## polar orthorhombic zirconia, Ti in an interstitial position (Tiᵢ)
HSE results
remark: a lower state may be missing; this method missed its lab check on levels
ZPL energy for hole capture by the +3 charge state: 2.77 eV
d_FC (hole capture, initial charge state +3): 1.32 eV
mean phonon energy ħω for hole capture at q = +3: 66 meV
classical barrier for nonradiative hole capture in charge state +3: 0.40 eV
PL band maximum ħω_max for radiative capture of a VBM hole in charge state +3: 1.45 eV
emission linewidth at room temperature for hole capture by the +3 charge state: 0.75 eV

## 2H-tungsten diselenide in P6₃/mmc, Ce atom occupying a W lattice site (Ce_W)
DD-RSH-CAM results
remark: not checked against measurements
zero-phonon line (ZPL) for electron capture at q = -1: 0.80 eV
Franck-Condon shift d_FC for capture of an electron by a center of charge -1: 0.05 eV
free-to-bound emission peak (radiative electron capture, initial q = -1): 0.74 eV
emission FWHM at room temperature for electron capture in charge state -1: 0.13 eV

## 2H-tungsten disulfide in P6₃/mmc, Cr atom occupying a W lattice site (Cr_W)
r2SCAN+rVV10 with HSE06 band edges results
remark: this method missed its lab check on levels
ZPL energy for hole capture by the -1 charge state: 1.15 eV

## ferroelectric lithium tantalate, As atom occupying an O lattice site (As_O)
r2SCAN with HSE06 band edges results
remark: this method missed its lab check on levels
ZPL energy for hole capture by the -1 charge state: 3.92 eV
d_FC (hole capture, initial charge state -1): 1.10 eV
mean phonon energy ħω for hole capture at q = -1: 53 meV
lower-bound estimate of the Huang–Rhys parameter S for hole trapping in charge state -1: 20.9
classical barrier for nonradiative hole capture in charge state -1: 1.79 eV
emission linewidth at room temperature for hole capture by the -1 charge state: 0.65 eV

## ordered In₀.₁₂₅Al₀.₈₇₅N in Cm, Cr atom occupying an In lattice site (Cr_In), ordered phase of the alloy
DD-RSH-CAM results
remark: this method missed its lab check on levels
zero-phonon line (ZPL) for electron capture at q = +1: 2.73 eV
Franck-Condon shift d_FC for capture of an electron by a center of charge +1: 1.01 eV
average phonon energy ⟨ħω⟩ for electron trapping at a defect of charge +1: 95 meV
lower bound on the HR factor for electron capture at charge +1: 10.6
classical electron capture barrier ΔE_b (initial charge +1): 0.73 eV
free-to-bound emission peak (radiative electron capture, initial q = +1): 1.72 eV

## MgO in Fm-3m, As on Mg's site
DD-RSH-CAM results
ZPL energy for hole capture by the 0 charge state: 6.57 eV
d_FC (hole capture, initial charge state 0): 1.98 eV
mean phonon energy ħω for hole capture at q = 0: 67 meV
lower-bound estimate of the Huang–Rhys parameter S for hole trapping in charge state 0: 29.7
classical barrier for nonradiative hole capture in charge state 0: 2.66 eV
PL band maximum ħω_max for radiative capture of a VBM hole in charge state 0: 4.59 eV

## α-aluminum fluoride, Cl atom occupying a F lattice site (Cl_F)
HSE results
zero-phonon line (ZPL) for electron capture at q = +1: 8.24 eV
Franck-Condon shift d_FC for capture of an electron by a center of charge +1: 1.75 eV
average phonon energy ⟨ħω⟩ for electron trapping at a defect of charge +1: 62 meV
lower bound on the HR factor for electron capture at charge +1: 28.1
classical electron capture barrier ΔE_b (initial charge +1): 6.03 eV
free-to-bound emission peak (radiative electron capture, initial q = +1): 6.49 eV

## corundum (alumina), P atom occupying an O lattice site (P_O)
DD-RSH-CAM results
remark: this method missed its lab check on levels
ZPL energy for hole capture by the -1 charge state: 5.62 eV
d_FC (hole capture, initial charge state -1): 1.23 eV
mean phonon energy ħω for hole capture at q = -1: 88 meV
lower-bound estimate of the Huang–Rhys parameter S for hole trapping in charge state -1: 14.0
classical barrier for nonradiative hole capture in charge state -1: 3.91 eV
PL band maximum ħω_max for radiative capture of a VBM hole in charge state -1: 4.39 eV